Computed values

* Ca2Al3Ge in Cm: r2SCAN width of the hyperbolic range of photon energy 0.00 eV, chroma C* 7, lightness L* 77, redness a* -1, yellowness b* -7, least plasma energy over polarisations 2.98 eV